Calculated properties

r²SCAN run on NaSr3Be3(BO3)3F4 (R3m) finished: electrons per atom (filled shells, B 2p) = 1.1, band centre from the valence band top (filled shells, B 2p) = -4.31 eV, electrons per atom (filled shells, O 2p) = 5.0, band centre from the valence band top (filled shells, O 2p) = -2.59 eV, electrons per atom (filled shells, F 2p) = 5.7, band centre from the valence band top (filled shells, F 2p) = -3.37 eV
r²SCAN run on GdZnSn2 (P4/nmm) finished: plasma frequency = 4.40 eV, rms Fermi velocity = 6.89 ×10⁵ m/s, resistivity times mean free path = 18.7 ×10⁻¹⁶ Ω m², lowest plasma frequency = 3.65 eV, highest plasma frequency = 4.74 eV, resistivity times mean free path along best axis = 16.9 ×10⁻¹⁶ Ω m²